First-principles data

r2SCAN on r2SCAN+rVV10 geometries run on freestanding (001)-oriented HfO₂ thin film 6 cation layers thick, cut from the ferroelectric orthorhombic Pca2_1 phase, polar axis c, 1×2 cell, with 2 × (OH⁻ added on the positive face and H⁺ added on the negative face), doped with 1 Y for Hf and 1 interstitial H per 52 Å² cell, dopants in the middle layers (remark: not checked against measurements; includes a rearrangement of a face) finished: Y incorporation energy (sources: bixbyite Y₂O₃ and H₂O, sink: monoclinic HfO₂) = -0.164 eV per Y
r2SCAN+rVV10 run on a free-standing (100) film of 6 cation layers cut from polar orthorhombic (Pca21) Hf0.5Zr0.5O2, polar axis c, Hf and Zr in alternate planes, 1×2 cell, bare, doped with 1 Y for Hf and 1 interstitial H per 51 Å² cell, dopants in the middle layers (remark: not checked against measurements; the doped film is only metastable) finished: Y incorporation energy (sources: bixbyite Y₂O₃ and H₂O, sink: monoclinic HfO₂) = 0.191 eV per Y
one-shot HSE06 on r2SCAN+rVV10 orbitals and geometries run on free-standing (1̄11) slab of monoclinic (P21/c) ZrO₂ with 6 cation layers, 2×1 cell, bare, 2 Y and 1 V_O per 89 Å² cell with Y substituted for Zr, dopants in the outermost cation layer (remark: not checked against measurements) finished: E_sol vs. Y₂O₃ (bixbyite, consumed) and ZrO₂ (monoclinic, released) = -0.378 eV per Y